compound	space group	system	functional	result	experimental value
TiIrPtAu	Pmmm	-	optB88-vdW	density of states within about 0.2 eV of the Fermi energy 0.474 states/eV per atom; average Fermi velocity 2.648 10⁵ m/s	-
YCu4Al	F-43m	-	rev-vdW-DF2	density of states within about 0.2 eV of the Fermi energy 0.141 states/eV per atom	-
YHfZn2	P4/mmm	-	HSE06	density of states within about 0.2 eV of the Fermi energy 0.473 states/eV per atom; average Fermi velocity 3.448 10⁵ m/s	-
ordered GeS0.5SeTe0.5	P3m1	-	rVV10	density of states within about 0.2 eV of the Fermi energy 0.455 states/eV per atom	-
In4SbAsBi2	I-4	-	PBEsol	density of states within about 0.2 eV of the Fermi energy 0.040 states/eV per atom	-
Ag	Fm-3m	+1.6% uniaxial strain along [111]	AM05	density of states within about 0.2 eV of the Fermi energy 0.263 states/eV per atom; average Fermi velocity 14.18 10⁵ m/s; isotropically averaged Drude plasma energy 9.172 eV; Drude plasma frequency for light polarized in the basal plane 9.193 eV; free-carrier plasma energy in the c direction 9.132 eV; ρ × λ (directional average) 8.415 10⁻¹⁶ Ω m²	unstrained Ag (Fm-3m): plasma energy = 9 eV, plasma energy = 9.01 eV, plasma energy = 8.88 eV (Drude fit to reflectance)
Au3Ga2B	Pmm2	-	r2SCAN+SOC	density of states within about 0.2 eV of the Fermi energy 0.279 states/eV per atom	-
ordered Hf0.75Zr0.25	Pmm2	in the unit cell of Sc3Zr	HISS+SOC	density of states within about 0.2 eV of the Fermi energy 0.476 states/eV per atom; average Fermi velocity 5.695 10⁵ m/s	-
KSmSe2	R-3m	-	PBEsol	density of states within about 0.2 eV of the Fermi energy 2.286 states/eV per atom; average Fermi velocity 0.519 10⁵ m/s; spin polarisation in the vicinity of the Fermi level 99.98 %; maximum spin magnetic moment on a single atom 5.310 Bohr magnetons	-
Ni3InSi2	P6/mmm	-	HSE06	density of states within about 0.2 eV of the Fermi energy 0.202 states/eV per atom	-
Ti3MoRu2	P4/mmm	-	HSE06	density of states within about 0.2 eV of the Fermi energy 0.541 states/eV per atom	-
BaPdZn2	R-3m	+2.4% biaxial strain in the (0001) plane	PBEsol	density of states within about 0.2 eV of the Fermi energy 0.571 states/eV per atom; average Fermi velocity 5.148 10⁵ m/s; ΔE vs. the undeformed cell 12.04 meV atom⁻¹; average in-plane stress (tensile positive) 3.368 GPa	-
SrIn2	I4_1/amd	-	HSE06	density of states within about 0.2 eV of the Fermi energy 0.496 states/eV per atom	-
Hf5Pd	P4/mmm	-	HSE06	density of states within about 0.2 eV of the Fermi energy 0.722 states/eV per atom; arithmetic mean of the Voigt and Reuss shear moduli 60.07 GPa; isotropic Young's modulus in the Voigt–Reuss–Hill (VRH) scheme 153.7 GPa; elastic stiffness constant C11 213.5 GPa; elastic stiffness constant C12 51.22 GPa; elastic stiffness constant C13 88.46 GPa	-
ScNbMoGa	P4mm	-	HSE06	density of states within about 0.2 eV of the Fermi energy 0.518 states/eV per atom; average Fermi velocity 4.117 10⁵ m/s	-
hcp Au	-	-	SG4	density of states within about 0.2 eV of the Fermi energy 0.298 states/eV per atom; average Fermi velocity 12.83 10⁵ m/s	-
Pt7Ni2	P-31m	-	HSE06	density of states within about 0.2 eV of the Fermi energy 0.508 states/eV per atom; spin polarisation in the vicinity of the Fermi level -8.33 %; maximum spin magnetic moment on a single atom 1.487 Bohr magnetons	-
Hf2Pd3Ag	P4mm	-0.5% uniaxial strain along [001]	HSEsol+SOC	density of states within about 0.2 eV of the Fermi energy 0.256 states/eV per atom; ΔE vs. the undeformed cell 0.282 meV atom⁻¹; stress along the uniaxial loading direction (positive for tension) -1.091 GPa	-
TaTi5Rh2	P-4m2	-	OFR2	density of states within about 0.2 eV of the Fermi energy 1.290 states/eV per atom	-
B2 YAg	-	-	vdW-DF2	density of states within about 0.2 eV of the Fermi energy 0.722 states/eV per atom; average Fermi velocity 4.982 10⁵ m/s	-
Ba2ScO3	Immm	-0.75% strain applied along the [001] axis	r2SCAN	density of states within about 0.2 eV of the Fermi energy 0.123 states/eV per atom; ΔE vs. the undeformed cell 0.435 meV atom⁻¹; stress along the uniaxial loading direction (positive for tension) -1.018 GPa	-
MgCu4Sn-type MgYNi4	-	-	mBEEF	density of states within about 0.2 eV of the Fermi energy 0.651 states/eV per atom	-
ordered In0.5Al1.5NAs	P3m1	at a pressure of 5 GPa	HISS	density of states within about 0.2 eV of the Fermi energy 0.020 states/eV per atom	-
Al4Pb	I4/m	-	r2SCAN	density of states within about 0.2 eV of the Fermi energy 0.422 states/eV per atom	-